Calculated properties

1. bare Ti(0001), surface Ti atom (bonded to 2 H and 9 Ti, and to C and N of the adsorbate; 0.3 Å above the adsorbate-free surface's top heavy atom; one of 2 alike) beside reacted SiMe3(NHSiMe3) (split into C6H12NSi2 (on Ti) and 7 × H (on Ti)), coverage 0.84 per nm²: r2SCAN+rVV10 (remark: other products may be lower) length of the shortest titanium–hydrogen bond 1.95 Å, largest bond length d(Ti–H) 1.97 Å, Ti-Ti bond length (min) 2.83 Å, largest bond length d(Ti–Ti) 3.11 Å, d(Ti–C_ads) 2.15 Å, d(Ti–N_ads) 2.25 Å